Calculated properties

[DFT (r2SCAN)] cubic Ta2MoOs [Fm-3m], (111) plane strained biaxially by +3%: volume = 16.8 Å³ per atom